Simulation summary

- BaBi2S4 [#166]: rVV10 volume 28 Å³/atom
- Pb3CdSn2S6 [#38]: MACE-MPA-0 (machine-learned potential) volume 26 Å³/atom
- LiMgPtP [#216]: HSE06 volume 14 Å³/atom
- ordered Mg0.4Zn0.6S [#44]: r2SCAN volume 21 Å³/atom
- ordered Al0.5In0.5OCl [#25]: LDA volume 16 Å³/atom
- ordered Cd0.2Hg0.8S0.6Te0.4 [#8]: B3LYP volume 31 Å³/atom
- HfMoSn2S8 [#12]: optB88-vdW volume 23 Å³/atom
- PdAlO2 [#194]: r2SCAN volume 10 Å³/atom
- MgHfN2 [#166]: HSE06 volume 11 Å³/atom
- KIrS2 [#160]: LDA volume 19 Å³/atom
- Ca2Pd [#139]: SevenNet-0 (machine-learned potential) volume 29 Å³/atom
- ZrCu2Ga [Fm-3m], -0.75% uniaxial strain along [111]: optB88-vdW volume 15 Å³/atom